Q: What does DFT-r2SCAN give for Cr3Mn3In2 in P4/mmm?
A: The net magnetic moment is 0.01 μB/atom.

Task: estimate the r²SCAN+U result for SrZnNiO₃ in #47.
Answer: net magnetic moment 0.00 μB/atom

Q: What does DFT-r2SCAN give for SrLaIn₄ in #44?
A: The net magnetic moment is 0.00 μB/atom.

Q: What does r²SCAN+rVV10 give for Ga2O(CN2)2 in P-3c1?
A: The net magnetic moment is 0.00 μB/atom.